DFT results

Crystal	Space group	Method	Remark	Pugh's ductility index (B/G)	Speed of sound (longitudinal) [km s⁻¹]	Transverse sound velocity [km s⁻¹]	Average speed of sound [km s⁻¹]	θ$_D$ [K]	Amorphous limit of the lattice thermal conductivity [W/mK]
tetragonal Nb$_{14}$AlSn	P4/mmm	r2SCAN	metallic, and in good metals electrons carry most of the heat	4.24	5.16	2.19	2.47	280	0.77